Computed values

When the (103) surface of AgCuZnGeTe4 (I-4) is calculated with r²SCAN+rVV10, the E_surf is 0.51 J/m2.
When the (311) surface of Li6MgI8 (Fm-3m) is calculated with r²SCAN, the E_surf is 0.18 J/m2.
When a tetragonal Pd2InO4(1 1 0) slab (I41/a) is calculated with r²SCAN+rVV10, the E_surf is 1.85 J/m2.
When a tetragonal Fe4Ni5(2 1 1) slab (I4/mmm) is calculated with r²SCAN, the E_surf is 2.48 J/m2.
We ran r²SCAN+rVV10 on the (110) surface of CNS2F5 (P-1) and found that its E_surf is 0.13 J/m2.
We ran r²SCAN on an orthorhombic SrCa(CO3)2(1 0 2) slab (Pmc21) and found that its E_surf is 0.54 J/m2.
When a trigonal Mg2ZnP2(10-11) slab (P3m1) is calculated with r²SCAN+rVV10, the E_surf is 0.73 J/m2.
We ran r²SCAN on a tetragonal YPd15Sn4(0 0 1) slab (P4/mmm) and found that its E_surf is 1.50 J/m2.